- sapphire (Al2O3), Ga_Al–v_Al complex, charge 0, spin 3/2, about C1 symmetry, nucleus: O with 4 Al at 1.86 to 2.07 Å, 4.82 Å from the atom with the most spin: DFT-HSE06 (remark: a state with opposed spins is lower; the ground state is unsure) isotropic ¹⁷O HFCC -11.3 MHz, ¹⁷O dipolar hyperfine coupling T (A∥ = a_iso + 2T) -8.22 MHz, oxygen-17 quadrupole coupling constant (QCC) 3.42 MHz, η 0.73, atomic spin population (Voronoi partitioning) 0.141 electrons, s-orbital spin population in the atom's PAW sphere 0.005 electrons
- monoclinic ZrO2 (P21/c), Sc on Zr's site next to Ta on Zr's site, charge +1, spin 1/2, about C1 symmetry, nucleus: O with 3 Zr at 2.05 to 2.20 Å, 2.71 Å from the atom with the most spin: DD-PBE0 on HSE06 geometries isotropic ¹⁷O HFCC -9.99 MHz, ¹⁷O dipolar hyperfine coupling T (A∥ = a_iso + 2T) -10.2 MHz, oxygen-17 quadrupole coupling constant (QCC) -1.56 MHz, atomic spin population (Voronoi partitioning) 0.059 electrons